r²SCAN predicts that the AlCo$_{2}$B$_{2}$(110) surface [Cmmm, no. 65] (terminated by Co over B) has a specific surface energy of 2.6 J/m2.
r²SCAN predicts that the Sr$_{6}$YRhB$_{6}$O$_{18}$(10$\bar{1}$1) surface [R$\bar{3}$, no. 148] (terminated by half a layer of YO$_{2}$ over B) has a specific surface energy of 1.7 J/m2.
r²SCAN predicts that the (010) surface of Mg8ZnGa2 [C2/m] (ending in Mg8ZnGa2 over Mg8ZnGa2) has a specific surface energy of 0.8 J/m2.
r²SCAN gives the MoN(100) surface [Pnma, no. 62] (terminated by N over 2 Mo) a specific surface energy of 2.8 J/m2.
r²SCAN predicts that the monoclinic SiP$_{2}$O$_{7}$(001) surface (terminated by O over O) has a specific surface energy of 0.9 J/m2.
r²SCAN predicts that the (0001) surface of BaPt [P63/mmc] (ending in half a plane of Pt over Ba) has a specific surface energy of 0.8 J/m2.
r2SCAN+rVV10 gives the La$_{6}$P$_{5}$F(001) surface [C2/m, no. 12] (terminated by half a layer of P$_{2}$F over 3 La) a specific surface energy of 1.3 J/m2.
r2SCAN+rVV10 gives the ZrSe$_{3}$(010) surface [Cmcm, no. 63] (terminated by 2 Se over Zr) a specific surface energy of 0.1 J/m2.
r2SCAN+U predicts that the Cr$_{3}$NaO$_{8}$(10$\bar{1}$) surface [C2/m, no. 12] (terminated by 2 O over 2 O and Cr) has a specific surface energy of 0.5 J/m2.
r²SCAN predicts that the Cd$_{4}$HgO$_{5}$(010) surface [C2/m, no. 12] (terminated by Cd4HgO5 over Cd4HgO5) has a specific surface energy of 1.3 J/m2.
r²SCAN predicts that the TiO$_{5}$S(100) surface [Pnma, no. 62] (terminated by O over S) has a specific surface energy of 0.6 J/m2.
r²SCAN gives the PdBaSi$_{2}$(001) surface [Pmmn, no. 59] (terminated by Ba over 2 Si) a specific surface energy of 0.6 J/m2.
r²SCAN predicts that the (100) surface of Pt2ZrIn [Fm-3m] (ending in half a plane of Pt over ZrIn) has a specific surface energy of 1.7 J/m2.
r²SCAN predicts that the (20-1) surface of Mn3Au11 [C2/m] (ending in half a plane of Au over Au, Au, Au and Mn) has a specific surface energy of 1.2 J/m2.
r²SCAN gives the (100) surface of TaW [P4/nmm] (ending in TaW over TaW) a specific surface energy of 3.7 J/m2.
r²SCAN predicts that the (100) surface of Sr7Ru4O19 [C2/m] (ending in 2 O over SrO) has a specific surface energy of 0.6 J/m2.